Simulation summary

monoclinic AlZnCuSe3 (Cm)
functional: B3LYP
calculated minimum direct band gap: 2.108 eV

triclinic C8H9N3O2Se2 (P-1), lattice fixed to that of C8H9N3O2S2
functional: BEEF-vdW
calculated minimum direct band gap: 2.388 eV

Ga2Al3P5 (R3m)
functional: DFT-PBEsol
calculated minimum direct band gap: 1.911 eV

triclinic SbPS2Se2 (P1)
functional: GW (G₀W₀@r2SCAN)
calculated minimum direct band gap: 1.960 eV

monoclinic Al5InP5Sb (Cm)
functional: DD-r2SCANH
calculated minimum direct band gap: 1.621 eV

monoclinic Ge2H4O2SSe (Pc), at a pressure of 2 GPa
functional: r2SCAN+D3(BJ)
calculated minimum direct band gap: 3.067 eV

AlBN2 (C2/m)
functional: HSE06@PBE
calculated minimum direct band gap: 4.427 eV

monoclinic ordered Cu2CdSn0.5Si0.5SSe3 (Cm), uniaxial strain ε = +3% along [001]
functional: MS2
calculated minimum direct band gap: 0.263 eV